## YbCoIn5 in P4/mmm, neutral In-on-Yb antisite, 28-atom cell
HSE03 results
remark: doubtful
average DOS within approximately ±0.4 eV of the Fermi level: 0.412 states/eV per atom

## orthorhombic Ge6Mo2Ti in C222, orthorhombic, Al incorporated on the Ge sublattice (Al_Ge) (next to 5 Ge, 2 Mo and 3 Ti), 1 in 24
hybrid DFT (HSE06) results
average DOS within approximately ±0.4 eV of the Fermi level: 0.261 states/eV per atom

## rhombohedral N2YZr in R-3m, rhombohedral, Hf incorporated on the Zr sublattice (Hf_Zr), 1 in 7
r2SCAN+SOC results
average DOS within approximately ±0.4 eV of the Fermi level: 0.215 states/eV per atom

## hexagonal Ba3N3Ru in P6_3/m, hexagonal, neutral N vacancy (V_N), 28-atom cell
SOGGA results
average DOS within approximately ±0.4 eV of the Fermi level: 0.691 states/eV per atom

## hexagonal AgCuO2 in P6_3/mmc, hexagonal
DFT (r2SCAN) results
average DOS within approximately ±0.4 eV of the Fermi level: 0.209 states/eV per atom
spin polarization near EF: 43.98 %
maximum local spin moment: 0.979 μ_B

## MnFePd2Ni4 in Pm
DFT (PBEsol) results
average DOS within approximately ±0.4 eV of the Fermi level: 0.823 states/eV per atom
spin polarization near EF: -24.07 %
maximum local spin moment: 3.560 μ_B

## cubic CuIrRhSi in F-43m, cubic
vdW-DF-cx results
average DOS within approximately ±0.4 eV of the Fermi level: 0.426 states/eV per atom

## monoclinic Ca2O8Ru3 in C2/m, monoclinic, neutral interstitial Cu atom (Cu_i), 26-atom cell
DFT (r2SCAN) results
average DOS within approximately ±0.4 eV of the Fermi level: 0.352 states/eV per atom
spin polarization near EF: -60.39 %
net spin magnetisation per cell: 6.998 μ_B
maximum local spin moment: 1.130 μ_B

## Pt3Se4 in R-3m
r2SCAN+rVV10 results
average DOS within approximately ±0.4 eV of the Fermi level: 0.318 states/eV per atom

## monoclinic C3Ga2Hf5 in C2/m, monoclinic, P incorporated on the C sublattice (P_C) (site 2 of 2), 1 in 9
DFT (PBEsol) results
average DOS within approximately ±0.4 eV of the Fermi level: 0.286 states/eV per atom

## La2Zn5Al3 in C222, Si substituting for Al (5-fold site), 1 in 9
hybrid DFT (HSE06) results
average DOS within approximately ±0.4 eV of the Fermi level: 0.336 states/eV per atom

## trigonal Cu2HfP2 in P-3m1, trigonal
AM05 results
average DOS within approximately ±0.4 eV of the Fermi level: 0.162 states/eV per atom

## hexagonal Bi3OSe3 in P6_3/m, hexagonal, neutral Se vacancy (V_Se), 28-atom cell
r2SCAN+SOC results
average DOS within approximately ±0.4 eV of the Fermi level: 0.274 states/eV per atom

## orthorhombic BiNb2SbZr2 in Cmcm, orthorhombic
WC results
average DOS within approximately ±0.4 eV of the Fermi level: 0.573 states/eV per atom

## Cr3MoFe16Rh4 in P-43m
DFT (PBEsol) results
remark: doubtful
average DOS within approximately ±0.4 eV of the Fermi level: 0.974 states/eV per atom
spin polarization near EF: 10.62 %
maximum local spin moment: 2.224 μ_B
ΔE_mix vs. F-43m CrFe4Rh and F-43m MoFe4Rh: 0.206 meV atom⁻¹

## NbMo8 in I4/mmm, neutral C interstitial, 27-atom cell
r2SCAN+rVV10 results
average DOS within approximately ±0.4 eV of the Fermi level: 0.588 states/eV per atom

## tetragonal Ag2Si2Tb in I4/mmm, tetragonal, neutral Tb vacancy (V_Tb), 25-atom cell
DFT (r2SCAN) results
average DOS within approximately ±0.4 eV of the Fermi level: 0.691 states/eV per atom
spin polarization near EF: -63.00 %
net spin magnetisation per cell: 24 μ_B
maximum local spin moment: 6.015 μ_B

## layered perovskite O4Sr2V, Co incorporated on the vanadium sublattice (Co_V), 1 in 5
DFT (r2SCAN) results
remark: doubtful: the run may have ended in a false, metastable or unconverged electronic or spin state
average DOS within approximately ±0.4 eV of the Fermi level: 0.245 states/eV per atom
spin polarization near EF: 32.59 %
net spin magnetisation per cell: 5.932 μ_B
maximum local spin moment: 2.812 μ_B

## orthorhombic La3LuNi4Sn2 in Amm2, orthorhombic
MS0 results
average DOS within approximately ±0.4 eV of the Fermi level: 0.669 states/eV per atom

## Sc4GeCBi in P21/m, Cd substituting for Bi, 1 in 4
DFT (PBEsol) results
average DOS within approximately ±0.4 eV of the Fermi level: 0.525 states/eV per atom

## tetragonal AgZr2 in I4/mmm, tetragonal, Pb incorporated on the Ag sublattice (Pb_Ag), 1 in 9
optB88-vdW results
average DOS within approximately ±0.4 eV of the Fermi level: 0.838 states/eV per atom

## full-Heusler Co2FeGa, Hf incorporated on the Ga sublattice (Hf_Ga), 25% Hf
DFT (r2SCAN) results
average DOS within approximately ±0.4 eV of the Fermi level: 0.277 states/eV per atom
spin polarization near EF: 8.96 %
net spin magnetisation per cell: 21 μ_B
maximum local spin moment: 3.072 μ_B

## CsCl-type RhIn in Pm-3m
hybrid DFT (HSE06) results
average DOS within approximately ±0.4 eV of the Fermi level: 0.385 states/eV per atom

## rock-salt TaC in Fm-3m, Si substituting for C, 1 in 27
DFT (PBEsol) results
average DOS within approximately ±0.4 eV of the Fermi level: 0.313 states/eV per atom